Computed values

1. Ag (Fm-3m), P on Ag's site at the coherent twin boundary on (111): r2SCAN (VASP) (remark: this method missed its lab check) change in fault energy per 1% of sites, estimated for a dilute random solid solution -1.4 mJ/m²